First-principles data

| crystal | symmetry | theory | phonon mean free path at 50% cumulative lattice thermal conductivity at 300 K (BTE, r2SCAN) [nm] | relative weight of four-phonon processes in the scattering of heat-conducting phonons at 300 K (r2SCAN Boltzmann transport) [%] |
|---|---|---|---|---|
| Cu2 In1 S3 | Fdd2, No. 43 | r²SCAN+rVV10 | 178.0 | 19.8 |
| La1 Ni1 O6 Ru1 Sr1 | Pc, No. 7 | r2SCAN meta-GGA | 61.9 | 5.7 |